Simulation summary

* In4Al3GaSe12 [R3], neutral Ga-on-In antisite (site 2 of 4), 40-atom cell: HSE03 theoretical widest gap near the Fermi level 0.259 eV, theoretical gap between filled and empty levels 0.259 eV